Calculated properties

1. a-SiO2 (4.1 OH/nm²), tricarbonyl(trimethylenemethane)ruthenium adsorbed on a full inhibitor layer of butyl(dimethylamino)dimethylsilane (bound by SiMe2(nBu)(NMe2) + H* → SiC6H15* + C2H7N; 2.1 per nm²), less one molecule per cell,, in-plane cell area 1.45 nm²: transition-state theory on rev-vdW-DF2//r2SCAN+rVV10 (remark: not checked against measurements; one patch of a glass that a learned potential made; the slab has a lower form; with estimated vibrations) log10(k_des/s⁻¹) for molecular desorption at 150 °C 12.1
2. bare Ru(0001), (2,4-dimethylpentadienyl)(ethylcyclopentadienyl)ruthenium adsorbed on a full inhibitor layer of butylphosphonic acid (bound by BuPO3H2 → PC4H10O3* + ½ H2; 5.7 per nm²), 1.57 nm² cell: transition-state theory on optB88-vdW//r2SCAN+rVV10 (remark: not checked against measurements; the reference layer relaxed to a lower form; with estimated vibrations) log10(k_des/s⁻¹) for molecular desorption at 150 °C 10.8, log10(k_des/s⁻¹) for molecular desorption at 250 °C 12.4
3. bare Cu(111), HfCl4 adsorbed on a full inhibitor layer of pivalic acid (bound by tBuCOOH → C5H9O2* + ½ H2; 3.4 per nm²), 1.48 nm² cell: transition-state theory on optB88-vdW//r2SCAN+rVV10 (remark: not checked against measurements; with estimated vibrations) log10(k_des/s⁻¹) for molecular desorption at 150 °C 12.3